Calculated properties

Task: estimate the hybrid DFT (HSE06) result for a Ga substitutional in C [Fd3̄m, No. 227].
Answer: r_min(Ga–C), charge state q = +1 1.77 Å, gallium displacement from the lattice site in the +1 charge state 0.04 Å, r_min(Ga–C), charge state q = 0 1.76 Å and gallium displacement from the lattice site in the 0 charge state 0.04 Å